| compound | symmetry | case | theory | remark | E$_{surf}$ [J/m2] |
|---|---|---|---|---|---|
| (100)-oriented La$_3$AlO surface | #63 | 7.6 Å film | PBEsol | - | 0.96 |
| (010)-oriented ordered MgS$_{0.5}$Se$_{0.5}$ surface | #59 | 5.3 Å film | PBEsol | - | 0.39 |
| (010)-oriented double perovskite LiLa$_2$NbO$_6$ surface | - | 11.5 Å film | PBEsol | - | 1.03 |
| (101)-oriented MoRh$_3$Zn$_2$ surface | #123 | 8.2 Å film | HSE06 | doubtful: it includes the strain energy of another functional's geometry | 2.20 |
| (110)-oriented CaCuBi surface | #216 | 11.6 Å film | PBEsol | - | 0.84 |
| (010)-oriented Rb$_4$Au$_2$O surface | #12 | 8.7 Å film | vdW-DF-cx | doubtful: it includes the strain energy of another functional's geometry | 0.34 |
| (101)-oriented SrRu$_2$Ge$_2$ surface | #139 | 4.0 Å film | MACE-MPA-0 (machine-learned potential) | - | 1.39 |
| (110)-oriented VIrCuGa surface | #216 | 10.5 Å film | PBEsol | - | 1.95 |